Carbon at the oxygen position paired with fluorine at the oxygen position in α-Al2O3 in R-3c (charge +1, spin 1, about C1 symmetry, nucleus: Al with 5 O at 1.82 to 2.09 Å and 1 C at 2.10 Å, 2.1 Å from the atom with the most spin) was studied in DD-PBE0 on HSE06 geometries (remark: the ground state is unsure; the isotropic part lacks core polarization), where its isotropic ²⁷Al hyperfine coupling a equals 30.4 MHz and its axial ²⁷Al hyperfine coupling b (A∥ = a + 2b) equals 5.48 MHz.
Si on Al's site next to a vacancy of Al in wurtzite AlN in P63mc (charge 0, spin 1, about C1 symmetry, nucleus: Al with 4 N at 1.87 to 1.89 Å, 1.89 Å from the atom with the most spin) was studied in DD-PBE0 on HSE06 geometries (remark: the isotropic part lacks core polarization), where its isotropic ²⁷Al hyperfine coupling a equals -12.5 MHz and its axial ²⁷Al hyperfine coupling b (A∥ = a + 2b) equals 0.73 MHz.